When (Sc, Li)-codoped rock-salt MgO (2 Sc and 2 Li replacing Mg, 16 formula units) (most favorable arrangement found, cell and ions relaxed, space group C2/m, referred to pseudo-cubic axes a ≤ b ≤ c) is calculated with DFT (PBEsol) (remark: the same calculation in PBEsol on the r2SCAN+rVV10 structure missed its lab check), the ε∞,aa is 3.48, the high-frequency dielectric constant along b is 3.45 and the c-axis electronic dielectric constant is 3.45.

When rock-salt MgO with 2 Zr for Mg and 2 Mg vacancies in 16 formula units (lowest arrangement found, stress-free, space group C2/m, pseudocubic axes a ≤ b ≤ c) is calculated with DFT (PBEsol) (remark: the same calculation in PBEsol on the r2SCAN+rVV10 structure missed its lab check), the ε∞,aa is 3.54, the high-frequency dielectric constant along b is 3.52 and the c-axis electronic dielectric constant is 3.52.

We ran PBEsol on r2SCAN+rVV10 geometries on defective SrZrO₃ in the perovskite structure with 1 O vacancy and 2 Zr-site Sc per 8 f.u. (unstressed, most stable arrangement identified, Pm space group, pseudo-cubic notation with a ≤ b ≤ c) (remark: this method missed its lab check) and found that its ε∞,aa is 4.52, its high-frequency dielectric constant along b is 4.55 and its c-axis electronic dielectric constant is 4.57.

When TiO₂:V (anatase, 4 V in place of Ti plus 1 vacant Ti site per 16 f.u.) (lowest-energy configuration found, zero stress, space group C2, axes of the ideal anatase cell with a ≤ b) is calculated with DFT (PBEsol) (remark: the same calculation in PBEsol on the r2SCAN+rVV10 structure missed its lab check), the ε∞,aa is 6.84, the high-frequency dielectric constant along b is 6.84 and the c-axis electronic dielectric constant is 6.27.

We ran DFT-LDA on BaTiO₃ (perovskite, 8 f.u. cell, 4 La in place of Ba, 4 Sc in place of Ti) (Cc (No. 9), one stress-free SQS cell, pseudocubic setting with a ≤ b ≤ c) (remark: the same calculation in PBEsol on the r2SCAN+rVV10 structure missed its lab check) and found that its ε∞,aa is 5.57, its high-frequency dielectric constant along b is 5.57 and its c-axis electronic dielectric constant is 5.67.

When perovskite SrTiO3 with 6 Ca for Sr and 6 Hf for Ti in 8 formula units (one quasi-random cell, stress-free, space group P1, pseudocubic axes a ≤ b ≤ c) is calculated with DFT (PBEsol) (remark: the same calculation in PBEsol on the r2SCAN+rVV10 structure missed its lab check), the ε∞,aa is 4.74, the high-frequency dielectric constant along b is 4.79 and the c-axis electronic dielectric constant is 4.69.

When Zn-alloyed rock-salt CaO containing 1 Zn in place of Ca per 16 formula units (fully optimized at 0 GPa, space group I4mm, pseudocubic axes chosen so that a ≤ b ≤ c) is calculated with PBEsol on r2SCAN+rVV10 geometries (remark: this method missed its lab check; functionals give different space groups), the ε∞,aa is 3.95, the high-frequency dielectric constant along b is 3.95 and the c-axis electronic dielectric constant is 3.95.

When anatase TiO₂:Sc,Cl (1 Sc replacing Ti, 1 Cl replacing O, 16-formula-unit cell) (most stable configuration found, fully relaxed, Pm symmetry, ideal anatase axes, a ≤ b) is calculated with DFT-LDA (remark: the same calculation in PBEsol on the r2SCAN+rVV10 structure missed its lab check), the ε∞,aa is 6.68, the high-frequency dielectric constant along b is 6.59 and the c-axis electronic dielectric constant is 6.17.

We ran DFT (PBEsol) on Ti-site co-substituted BaTiO₃ perovskite (1 Ga + 1 Ta, 8-f.u. cell) (minimum-energy configuration among those sampled, fully optimized, Cm symmetry, a ≤ b ≤ c in pseudocubic notation) (remark: the same calculation in PBEsol on the r2SCAN+rVV10 structure missed its lab check) and found that its ε∞,aa is 5.82, its high-frequency dielectric constant along b is 5.82 and its c-axis electronic dielectric constant is 5.68.

We ran PBEsol on r2SCAN+rVV10 geometries on rutile TiO₂ codoped with 2 Y_Ti and 1 Mo_Ti per 16 f.u. (lowest-energy arrangement identified, zero stress, space group P1, ideal rutile cell setting with a ≤ b) (remark: this method missed its lab check; the rutile cell is partly reconstructed; the rutile cell can't hold a distortion that may lower it) and found that its ε∞,aa is 6.67, its high-frequency dielectric constant along b is 6.65 and its c-axis electronic dielectric constant is 7.57.

We ran DFT-LDA on perovskite CaTiO3 with 1 In for Ti and 1 F for O in 8 formula units (lowest arrangement found, stress-free, space group P1, pseudocubic axes a ≤ b ≤ c) (remark: the same calculation in PBEsol on the r2SCAN+rVV10 structure missed its lab check) and found that its ε∞,aa is 5.74, its high-frequency dielectric constant along b is 5.79 and its c-axis electronic dielectric constant is 5.61.

We ran DFT (PBEsol) on a perovskite (BaZrO₃)_8 cell with N occupying 2 of the O positions and 1 more left vacant (unstressed, most stable arrangement identified, Pm space group, pseudo-cubic notation with a ≤ b ≤ c) (remark: the same calculation in PBEsol on the r2SCAN+rVV10 structure missed its lab check; its symmetry isn't settled) and found that its ε∞,aa is 5.08, its high-frequency dielectric constant along b is 5.28 and its c-axis electronic dielectric constant is 5.24.